First-principles data

BeCd2O3(1 1 0) [#36], film 5.0 angstroms in thickness
functional: DFT-r2SCAN
specific surface energy: 1.3 J/m2

InPS2Se2 [#5]
functional: HSE12s
calculated band gap Eg: 2.7 eV

YPt2B [#153], nickel replacing platinum (Ni_Pt), 1 out of 18
functional: DFT-r2SCAN
calculated E_LUMO − E_HOMO: 0.000 eV

Cd9Se3Te5S [P31m], middle pair
functional: DFT-HSE06
calculated largest spacing between adjacent energy levels near the Fermi level: 1.182 eV
calculated E_LUMO − E_HOMO: 1.182 eV
pair interaction energy (negative = attractive): -0.068 eV

cubic rhenium trioxide [#221], sulfur replacing oxygen (S_O), 1 out of 24
functional: SOGGA
remark: doubtful: it includes the strain energy of another functional's geometry
substitution energy: 3.6 eV

ordered Cd0.5Hg0.5S0.5Se0.5(11-20) [#156], film 4.2 angstroms in thickness
functional: DFT-HSE06
ionization energy: 6.4 eV

LaZnGa3 [P-1], neutral Zn vacancy, 30-atom cell, from the pure elements
functional: AM05
remark: doubtful: it includes the strain energy of another functional's geometry
defect formation energy: 0.8 eV

TiNb5Co6 [#71]
functional: BEEF-vdW
mean density of states in a window of roughly ±0.4 eV centred on EF: 0.970 states/eV per atom

Nb2Co2In(1 0 1) [#127], film 5.6 angstroms in thickness
functional: BLYP
remark: doubtful: it includes the strain energy of another functional's geometry
specific surface energy: 1.4 J/m2

ordered PbSe0.4Te0.6 [#69], indium replacing lead (In_Pb) (next to 5 Se and 1 Te), 1 out of 15
functional: SevenNet-0 (machine-learned potential)
substitution energy: 0.4 eV

VW [#221], titanium replacing vanadium (Ti_V), 1 out of 16
functional: DFT-PBEsol
substitution energy: 0.4 eV

Ca2PbBr6, neutral Pb-on-Ca antisite in a sheet, 27-atom cell
functional: DFT-HSE06
ionization energy: 7.7 eV

ordered Cd0.25Zn0.5Hg0.25Se0.75Te0.25 [#8]
functional: DFT-PBEsol
Hill-averaged shear modulus GH: 19.46 GPa
Hill Young's modulus EH: 52.13 GPa
largest normal-mode wavenumber at the simulation cell's Brillouin-zone center: 200.0 1/cm
energy of mixing ΔE_mix (reference states: CdHg3Se3Te and CdZn3Se3Te, both in space group R3m): 5.254 meV atom⁻¹
VRH Poisson's ratio: 0.340
longitudinal sound speed in the polycrystalline material: 3.571 km/s

Sr2Pt2InSn3(0 1 0) [#8], film 11.1 angstroms in thickness
functional: DFT-HSE06
WF: 3.9 eV

Ag2AlAsS4 [P1], neutral He interstitial, 32-atom cell
functional: LC-ωPBE
calculated largest spacing between adjacent energy levels near the Fermi level: 7.175 eV
calculated E_LUMO − E_HOMO: 7.175 eV

K2LiInAs2 [Cmce], (110) surface, 4.9 Å film
functional: DFT-HSE06
specific surface energy: 0.5 J/m2